{"formula": "baddeleyite-type hafnium oxide", "case": "H(i)–F(i) complex, net magnetization 1 μB (q = -1), 0 μB (q = -2), metastable geometry for q = -2", "xc": "HISS", "remark": "one charge is never the lowest (negative U); a lower electronic state was found; the pair isn't bound at some charges; one charge would lose its carrier to a band; such barriers missed their lab check, and real ones can be far lower", "electron capture barrier E_b (classical, CCD, initial charge state q = -1) [eV]": 0.20, "Marcus barrier height for electron trapping at the defect with charge -1 [eV]": 0.20}
{"formula": "α-quartz SiO2", "sg": "P3221", "case": "C on O's site next to interstitial H, net spin 0 μB at charge +1 and 1 μB at charge 0", "xc": "HSE06", "remark": "such barriers missed their lab check, and real ones can be far lower", "classical h⁺ capture barrier (CCD curve crossing, q_initial = 0) [eV]": 0.09, "Marcus barrier for valence-band hole capture by the 0 charge state [eV]": 0.06}
{"formula": "m-zirconia", "case": "F(i) defect, net magnetization 2 μB (q = +1), 1 μB (q = 0), metastable geometry for q = 0", "xc": "HSE06", "remark": "the same atoms are lower as another defect; from an extrapolated curve; such barriers missed their lab check, and real ones can be far lower", "electron capture barrier E_b (classical, CCD, initial charge state q = +1) [eV]": 1.87, "Marcus barrier height for electron trapping at the defect with charge +1 [eV]": 1.92}
{"formula": "monoclinic gallium oxide", "case": "N(i) defect, net magnetization 2 μB (q = +1), 1 μB (q = 0), metastable geometry for q = +1", "xc": "HISS", "remark": "the host also self-traps holes; such barriers missed their lab check, and real ones can be far lower", "classical h⁺ capture barrier (CCD curve crossing, q_initial = 0) [eV]": 0.31, "Marcus barrier for valence-band hole capture by the 0 charge state [eV]": 0.19}
{"formula": "4H-silicon carbide", "case": "Se(C) defect, hexagonal C site, spin moment 0 μB in charge state +2 and 1 μB in charge state +1", "xc": "HISS", "remark": "such barriers missed their lab check, and real ones can be far lower", "classical h⁺ capture barrier (CCD curve crossing, q_initial = +1) [eV]": 1.85}
{"formula": "wurtzite aluminum nitride", "sg": "P63mc", "case": "H(i) defect, total magnetic moment 1 μB for q = 0 and 0 μB for q = -1", "xc": "r2SCAN", "remark": "one charge is never the lowest (negative U); such barriers missed their lab check, and real ones can be far lower", "electron capture barrier E_b (classical, CCD, initial charge state q = 0) [eV]": 0.54, "Marcus barrier height for electron trapping at the defect with charge 0 [eV]": 0.71, "classical h⁺ capture barrier (CCD curve crossing, q_initial = -1) [eV]": 0.24, "Marcus barrier for valence-band hole capture by the -1 charge state [eV]": 0.10}
{"formula": "β-Si3N4", "sg": "P63/m", "case": "N on Si's site, net spin 1 μB at charge 0 and 0 μB at charge -1, in a metastable form at charge -1", "xc": "HSE06", "remark": "such barriers missed their lab check, and real ones can be far lower", "classical h⁺ capture barrier (CCD curve crossing, q_initial = -1) [eV]": 1.04, "Marcus barrier for valence-band hole capture by the -1 charge state [eV]": 0.96}
{"formula": "α-gallium nitride", "case": "Cu(Ga) defect, total magnetic moment 1 μB for q = -1 and 0 μB for q = -2", "xc": "HISS", "remark": "such barriers missed their lab check, and real ones can be far lower", "electron capture barrier E_b (classical, CCD, initial charge state q = -1) [eV]": 0.04, "Marcus barrier height for electron trapping at the defect with charge -1 [eV]": 0.03}
{"formula": "HfZrO4", "sg": "Pc", "case": "Mg on Hf's site, net spin 0 μB at charge 0 and 1 μB at charge -1", "xc": "r2SCAN", "remark": "the same atoms are lower as another defect; one charge is never the lowest (negative U); one vibration describes it poorly; from an extrapolated curve; such barriers missed their lab check, and real ones can be far lower", "electron capture barrier E_b (classical, CCD, initial charge state q = 0) [eV]": 0.01}
{"formula": "zinc-blende Si0.5Ge0.5", "case": "Fe(Si) defect, ordered alloy, total magnetic moment 4 μB for q = 0 and 5 μB for q = -1", "xc": "HISS", "remark": "the spin is unsure; from an extrapolated curve; such barriers missed their lab check, and real ones can be far lower", "classical h⁺ capture barrier (CCD curve crossing, q_initial = -1) [eV]": 0.24}
{"formula": "InGaZnO4 (IGZO)", "sg": "P2/m", "case": "O(i)–H(i) complex, ordered cation arrangement, net magnetization 0 μB (q = +1), 1 μB (q = 0), local-minimum rather than ground-state structure for q = +1", "xc": "DD-r2SCAN", "remark": "a lower electronic state was found; one charge is never the lowest (negative U); one vibration describes it poorly; such barriers missed their lab check, and real ones can be far lower", "classical h⁺ capture barrier (CCD curve crossing, q_initial = 0) [eV]": 0.22}
{"formula": "diamond cubic silicon", "case": "v(Si)–Te(Si) complex, total magnetic moment 1 μB for q = -1 and 0 μB for q = -2", "xc": "HISS", "remark": "it has rearranged away from the named sites; one vibration describes it poorly; the carrier changes its orbital on the way; such barriers missed their lab check, and real ones can be far lower", "electron capture barrier E_b (classical, CCD, initial charge state q = -1) [eV]": 0.09, "Marcus barrier height for electron trapping at the defect with charge -1 [eV]": 0.07, "Marcus barrier for valence-band hole capture by the -2 charge state [eV]": 0.84}
{"formula": "wurtzite ZnO", "sg": "P63mc", "case": "N on O's site, net spin 2 μB at charge +1 and 1 μB at charge 0", "xc": "DD-r2SCAN", "remark": "one charge is never the lowest (negative U); from an extrapolated curve; such barriers missed their lab check, and real ones can be far lower", "electron capture barrier E_b (classical, CCD, initial charge state q = +1) [eV]": 0.40, "classical h⁺ capture barrier (CCD curve crossing, q_initial = 0) [eV]": 0.01}
{"formula": "bixbyite indium oxide", "sg": "Ia-3", "case": "v(In) defect, indium site having 6 oxygen neighbours, mean distance 2.19 Å, excess of spin-up over spin-down worth 0 μB at charge -1 and 1 μB at charge -2, charge -1 relaxed to a metastable form", "xc": "r2SCAN", "remark": "one charge is never the lowest (negative U); a lower electronic state was found; less sure for a partly filled level; such barriers missed their lab check, and real ones can be far lower", "electron capture barrier E_b (classical, CCD, initial charge state q = -1) [eV]": 0.80, "Marcus barrier height for electron trapping at the defect with charge -1 [eV]": 0.62}